Task: estimate the GGA-PBEsol result for HfSrBaS4 (space group P21/m).
Answer: heat of formation -1.9 eV atom⁻¹

Q: What does r²SCAN give for NbN (niobium nitride) (space group I41md) (biaxial ε_∥ = +1.2%, (001) plane)?
A: The lattice strain Δd/d_0 of the (001) planes is -0.532 %.

Q: What does TPSSh give for TaLiNa2S4 (space group P-42m) ([100] axis strained uniaxially by +2%)?
A: The calculated energy gap is 4.0 eV.

Task: estimate the PET-OMAD-S (machine-learned potential) result for ZrTiCu2Si4 (space group P4mm) (remark: without LO-TO splitting).
Answer: highest Γ-point phonon frequency 367 cm⁻¹

Q: What does rVV10 give for HfZrSe2Te2 (space group P2/m) (in the ZrTiSe2Te2 lattice)?
A: The nearest-neighbor distance averaged over all atoms is 2.761 Å and the mean bond length between the Hf site and its 6 nearest neighbours is 2.825 Å.

Task: estimate the r2SCAN+D3(BJ)-ATM result for post-perovskite calcium stannate ([100] axis strained uniaxially by +2%).
Answer: elastic strain energy 5.100 meV atom⁻¹ and stress along the uniaxial loading direction (positive for tension) 6.686 GPa

Task: estimate the PET-MAD-S 1.6 (machine-learned potential) result for cristobalite-type boron arsenate (biaxial ε_∥ = +1.2%, (110) plane).
Answer: lowest zone-center optical phonon frequency (negative if imaginary) 206.0 cm⁻¹, mean phonon thermal conductivity κ_ph at a temperature of 300 K 41.91 W/m-K, in-plane (⊥ c) lattice thermal conductivity at room temperature 43.89 W/m-K, c-axis component of the lattice thermal conductivity tensor at room temperature 37.96 W/m-K and direction-averaged lattice contribution to the thermal conductivity at room temperature with every element isotopically pure 42.04 W/m-K

Task: estimate the r2SCAN+D3(BJ)-ATM result for BaHfSb2O8 (space group P-3m1).
Answer: heat of formation -2.2 eV atom⁻¹

Q: What does TASK give for wurtzite-derived Mg2SbN3 (space group Cmc21) (-1.6% uniaxial strain along [001])?
A: The calculated minimum direct band gap is 2.689 eV.

Task: estimate the GGA-PBEsol result for ZnBeTe2 (space group P3m1) (biaxial ε_∥ = -1.5%, (0001) plane).
Answer: elastic strain energy 4.432 meV atom⁻¹ and average in-plane normal stress (+ tensile, − compressive) -1.881 GPa

Task: estimate the MACE-MPA-0 (machine-learned potential) result for Pd3Si (space group Pm-3m).
Answer: lowest zone-center optical phonon frequency (negative if imaginary) -60.24 cm⁻¹

Task: estimate the r2SCAN+D4 result for ZnCaO2 (space group R-3m).
Answer: conduction-band effective mass 0.55 mₑ

Task: estimate the rVV10+SOC result for Ga3InPSb3 (space group P3m1) ([0001] axis strained uniaxially by -1%) (remark: doubtful: the gap is so narrow that the bands may be crossed or inverted).
Answer: calculated minimum direct band gap 0.041 eV

Task: estimate the r²SCAN result for Al2GaCuCa (space group I4mm).
Answer: heat of formation -0.4 eV atom⁻¹

Q: What does GW (G0W0 from r2SCAN) give for Bi3SbO2Te4 (space group Cm)?
A: The calculated energy gap is 1.1 eV.

Task: estimate the LDA+U result for HfTiGe2O8 (space group I-4) (at 4 GPa).
Answer: calculated energy gap 3.0 eV